DFT results

Task: estimate the HSE06 + spin-orbit coupling result for SrGe3S4 in Pm.
Answer: thermopower of the undoped material at 600 K assuming DOS-proportional scattering -890 uV/K and thermopower of the undoped material at 900 K assuming DOS-proportional scattering -614 uV/K

Q: What does r2SCAN + spin-orbit coupling give for tetragonal CuSrSeF in P4/nmm?
A: The thermopower of the undoped material at 900 K assuming DOS-proportional scattering is -944 uV/K.

Q: What does HSE06 + spin-orbit coupling give for orthorhombic ordered Ga₀.₂Al₀.₈Sb in Imm2?
A: The thermopower of the undoped material at 900 K assuming DOS-proportional scattering is 238 uV/K.

Q: What does HSE06 + spin-orbit coupling give for cubic Sn₂Ag₃Ge₃P₆ in I-43m?
A: The thermopower of the undoped material at room temperature assuming DOS-proportional scattering is -748 uV/K, the thermopower of the undoped material at 600 K assuming DOS-proportional scattering is -326 uV/K and the thermopower of the undoped material at 900 K assuming DOS-proportional scattering is -168 uV/K.

Q: What does HSE06 + spin-orbit coupling give for CdSnAsP in Cc?
A: The thermopower of the undoped material at 600 K assuming DOS-proportional scattering is -620 uV/K and the thermopower of the undoped material at 900 K assuming DOS-proportional scattering is -403 uV/K.

Task: estimate the r2SCAN + spin-orbit coupling result for rock-salt PbSe in Fm-3m (remark: The undoped crystal's own electrons and holes change the coefficient by 10 μV/K or more up to 10¹⁸ per cm³ at 300 K, up to 10¹⁹ at 600 K and up to 10²⁰ at 900 K, and the second set's often at heavier doping and lower temperature too. Those values hang on the gap, and on giving electrons and holes the same relaxation time. r2SCAN usually makes a gap too narrow. HSE06 gives these bands a gap of 0.14 eV).
Answer: thermopower of the undoped material at room temperature assuming DOS-proportional scattering -10 uV/K, thermopower of the undoped material at 600 K assuming DOS-proportional scattering -14 uV/K and thermopower of the undoped material at 900 K assuming DOS-proportional scattering -20 uV/K

Task: estimate the r2SCAN + spin-orbit coupling result for cubic BiGa₈As₇ in F-43m (remark: The undoped crystal's own electrons and holes change the coefficient by 10 μV/K or more up to 10¹⁹ per cm³ at 300 K, up to 10¹⁹ at 600 K and up to 10²⁰ at 900 K, and the second set's often at heavier doping and lower temperature too. Those values, of which some even have their sign reversed, hang on the gap, and on giving electrons and holes the same relaxation time. r2SCAN can close a real gap).
Answer: thermopower of the undoped material at room temperature assuming DOS-proportional scattering -35 uV/K, thermopower of the undoped material at 600 K assuming DOS-proportional scattering -40 uV/K and thermopower of the undoped material at 900 K assuming DOS-proportional scattering -41 uV/K

Q: What does r2SCAN + spin-orbit coupling give for hexagonal ZnMg₈N₆ in P6₃/mcm?
A: The thermopower of the undoped material at 900 K assuming DOS-proportional scattering is -805 uV/K.

Task: estimate the r2SCAN + spin-orbit coupling result for zircon-type CeSiO₄.
Answer: thermopower of the undoped material at 900 K assuming DOS-proportional scattering 1031 uV/K

Q: What does r2SCAN + spin-orbit coupling give for BiTeS in C2/m (remark: The undoped crystal's own electrons and holes change the coefficient by 10 μV/K or more up to 10²⁰ per cm³ at 300 K, up to 10²⁰ at 600 K and up to 10²¹ at 900 K, and the second set's often at heavier doping and lower temperature too. Those values, of which some even have their sign reversed, hang on the overlap, and on giving electrons and holes the same relaxation time. r2SCAN can close a real gap. HSE06 gives these bands no gap)?
A: The thermopower of the undoped material at room temperature assuming DOS-proportional scattering is -10 uV/K, the thermopower of the undoped material at 600 K assuming DOS-proportional scattering is -55 uV/K and the thermopower of the undoped material at 900 K assuming DOS-proportional scattering is -90 uV/K.

Q: What does r2SCAN + spin-orbit coupling give for tetragonal Sn₂CdBeAs₄ in I-42m (remark: The undoped crystal's own electrons and holes change the coefficient by 10 μV/K or more up to 10¹⁹ per cm³ at 600 K and up to 10²⁰ at 900 K, and the second set's often at heavier doping and lower temperature too. Those values, of which some even have their sign reversed, hang on the gap, and on giving electrons and holes the same relaxation time. r2SCAN usually makes a gap too narrow. HSE06 gives these bands a gap of 0.60 eV)?
A: The thermopower of the undoped material at room temperature assuming DOS-proportional scattering is -306 uV/K, the thermopower of the undoped material at 600 K assuming DOS-proportional scattering is -255 uV/K and the thermopower of the undoped material at 900 K assuming DOS-proportional scattering is -199 uV/K.

Q: What does r2SCAN + spin-orbit coupling give for monoclinic ordered RuSb₀.₅As₁.₅ in Pm (remark: The undoped crystal's own electrons and holes change the coefficient by 10 μV/K or more up to 10¹⁹ per cm³ at 600 K and up to 10²⁰ at 900 K, and the second set's often at heavier doping and lower temperature too. Those values hang on the gap, and on giving electrons and holes the same relaxation time. r2SCAN usually makes a gap too narrow. HSE06 gives these bands a gap of 0.64 eV)?
A: The thermopower of the undoped material at room temperature assuming DOS-proportional scattering is 302 uV/K, the thermopower of the undoped material at 600 K assuming DOS-proportional scattering is 48 uV/K and the thermopower of the undoped material at 900 K assuming DOS-proportional scattering is -15 uV/K.

Task: estimate the r2SCAN + spin-orbit coupling result for Ag2SnGeS4 in Pmn21.
Answer: thermopower of the undoped material at 900 K assuming DOS-proportional scattering 328 uV/K

Task: estimate the HSE06 + spin-orbit coupling result for Ba2ZnBiSb in Cmc21.
Answer: thermopower of the undoped material at room temperature assuming DOS-proportional scattering -378 uV/K, thermopower of the undoped material at 600 K assuming DOS-proportional scattering -201 uV/K and thermopower of the undoped material at 900 K assuming DOS-proportional scattering -129 uV/K

Task: estimate the r2SCAN + spin-orbit coupling result for ZrTe in P-6m2 (remark: The undoped crystal's own electrons and holes change the coefficient by 10 μV/K or more up to 10²⁰ per cm³ at 300 K, up to 10²⁰ at 600 K and up to 10²¹ at 900 K, and the second set's often at heavier doping and lower temperature too. Those values hang on the overlap, and on giving electrons and holes the same relaxation time. r2SCAN can close a real gap. HSE06 gives these bands no gap).
Answer: thermopower of the undoped material at room temperature assuming DOS-proportional scattering 67 uV/K, thermopower of the undoped material at 600 K assuming DOS-proportional scattering 61 uV/K and thermopower of the undoped material at 900 K assuming DOS-proportional scattering 53 uV/K

Q: What does HSE06 + spin-orbit coupling give for orthorhombic Pd₃NaSi₂ in Imm2?
A: The thermopower of the undoped material at room temperature assuming DOS-proportional scattering is -9 uV/K, the thermopower of the undoped material at 600 K assuming DOS-proportional scattering is -13 uV/K and the thermopower of the undoped material at 900 K assuming DOS-proportional scattering is -14 uV/K.